[rev-vdW-DF2 on r2SCAN+rVV10 geometries] Ta₃N₅ in the amorphous state, reaction Ta-N + CH3OH → Ta-OCH3 + H-N of one molecule with one Ta-N bond, one Ta–N bond (2.11 Å, chosen for a low saddle-point energy), Ta under attack 6-fold coordinated by N, leaving N 4-fold by Ta at 95°, 119° and 148° to the bond (remark: the same calculation in r2SCAN+rVV10 missed its lab check on reaction energies; a learned potential made the glass; other bonds change too; the search is unsure in glasses with a metal; the attacked bond doesn't fully break): energy change on reaction, starting from the free gas and the gas-free glass (negative when favoured) = 0.57 eV
[optB88-vdW//rev-vdW-DF2] surface step H₂* + Cl* → HCl* + H* on the mixed Al/Sc-terminated Al₃Sc(111) surface carrying 8.6 preadsorbed Cl per nm², in-plane cell area 1.16 nm² (remark: not checked against measurements): reaction energy for separately adsorbed reactants and products = 0.88 eV
[rev-vdW-DF2] the reaction Ni(CH3)Cl* + H* → NiCl* + CH4* on Al-terminated NiAl(100) (remark: this method puts whole depositions too far uphill): reaction energy for separately adsorbed reactants and products = 0.53 eV
[RPBE//rev-vdW-DF2] SiH₄* dissociation into SiH₃* and H* on Si-terminated NbSi₂(101̄2) with 5.2 preadsorbed I atoms per nm², in-plane cell area 1.53 nm² (remark: not checked against measurements; the layer rearranges into a higher form than its reference, and a lower one may exist; an adsorbed state may be short-lived): reaction energy for separately adsorbed reactants and products = -0.60 eV